Within PBEsol, O atoms randomly occupying interstitial sites in Ni<sub>2</sub>Al<sub>3</sub> (#164) (3.0 per 100 lattice sites, begun near sites of Ni, with those atoms pushed between the sites instead) (remark: not fully relaxed) is found to have a typical O–O NN distance of 4.87 angstrom, a typical separation of O from its nearest Ni neighbour of 3.14 angstrom, a typical separation of O from its nearest Al neighbour of 1.85 angstrom, a typical Ni–Ni NN distance of 2.69 angstrom, a typical separation of Ni from its nearest Al neighbour of 2.41 angstrom and a typical Al–Al NN distance of 2.71 angstrom.